Simulation summary

Q: What does rev-vdW-DF2 give for Ru substituting for one Cu atom at a depth of 5.4 Å in Cu(100) (remark: this method missed its lab check on pure metals)?
A: The substitution energy E_sub (Ru on the Cu site, elemental solid reference states) is 0.97 eV.